RPBE on r²SCAN+rVV10 geometries predicts that a shorted capacitor of polar (Pca21) Hf0.5Zr0.5O2 (111) between Ru(0001) electrodes (6 cation planes thick, ordered alloy, hcp Ru strained to fit the film, abrupt single-domain model, polarization counted from cubic fluorite, with Pt in place of the metal of the electrode's first plane at its top interface) (remark: not checked against measurements; such voltages were far off in lab checks, mostly with the wrong sign) has an internal bias voltage at zero displacement field (top minus bottom electron barrier height) of 0.25 V.